Simulation summary

The (110) surface plane of ZnInScSe3 (space group Cmcm, #63) (film thickness 7.5 Å) was studied in r2SCAN, where its surface formation energy equals 0.42 J m⁻². YGeBi (space group Cmcm, #63) was studied in PBEsol, where its bulk modulus B equals 69 GPa.